Simulation summary

crystal  symmetry  theory  remark  formation energy referenced to the P-62m phases of Ca5Ir3O12 and Ca5Ir3S12 [meV/atom]
Ca5Ir3S9O3  P-62m  SevenNet-l3i5 (machine-learned potential)  doubtful: the cell and its end members may not have kept one structure  217.8